First-principles data

Within DFT-HSE06, monoclinic VLi2KSi4O12 (C2) is found to have a computed min. direct gap of 4.73 eV.

Within DFT-HSE06, triclinic Al8V7O28B (P1) (remark: the magnetic order is undecided) is found to have a total magnetic moment per atom of 0.14 μB/atom.

monoclinic TiHf2O6 (P2_1/c) was studied in DFT-HSE06, where its computed min. direct gap equals 4.50 eV and its computed E_g (with SOC) equals 4.50 eV.

The (001) surface of Ti2Nb2Re2HgBi (Pmma) (slab: large) was studied in DFT-r2SCAN, where its DFT-r2SCAN adsorption energy of atomic hydrogen equals 0.49 eV.

rhombohedral Hf4In2N3 (R-3m) was studied in DFT-r2SCAN, where its average volume per atom equals 15.4 A^3/atom.

monoclinic Zr2Cr15Zn47N64 (Cm) was studied in DFT-r2SCAN, where its formation energy from the elements equals -0.30 eV per atom.

tetragonal BaLi2GeS4 (I-42m) was studied in PBE0, where its average volume per atom equals 22.5 A^3/atom.

cubic Be2IrTi (Fm-3m) was studied in DFT-r2SCAN, where its K_0 equals 202 GPa.

rhombohedral Ta3Bi2Cs3O12 (R-3m) was studied in DFT-r2SCAN, where its surface area fraction of the dominant form on the equilibrium crystal shape equals 86 % and its elongation of the Wulff shape equals 1.

Hf3TiO8 (I-42m) was studied in the study of doping limits (r²SCAN, against HSE06's band edges), where its n-type Fermi-level pinning position below the conduction band edge equals 0.77 eV and its Fermi-level limit for hole doping, measured upward from the top of the valence band equals 1.82 eV.

Within r²SCAN+rVV10, smirnite (Bi2O5Te) is found to have a rigidity modulus of 31 GPa and a Young's modulus of elasticity of 77 GPa.

Cd2InAsTe2 (Pmn21) was studied in QSGW with the vertex, where its QP energy gap at the vertex-corrected QSGW level equals 1.18 eV and its vertex-corrected QSGW direct band gap equals 1.18 eV.